DFT results

According to HISS, orthorhombic NaTaO3 (space group No. 62) (at a pressure of 3 GPa) has a calculated smallest direct gap of 4.678 eV. As measured, NaTaO3 (perovskite, Pnma) at ambient pressure has a band gap of 4.0 eV (powder, solid-state synthesis at 850 °C).